DFT results

DFT-HSE06 run on Sn3Ge7Si2 (space group Cm), Al substituting for Ge (site 3 of 7), 1 in 21 (remark: doubtful: it includes the strain energy of another functional's geometry) finished: substitutional energy = 0.35 eV